First-principles data

* MoZrTaS₆, nanosheet, keeping the MoZrTaSe₆ lattice: WC (remark: doubtful) spin polarisation near the Fermi level 16.28 %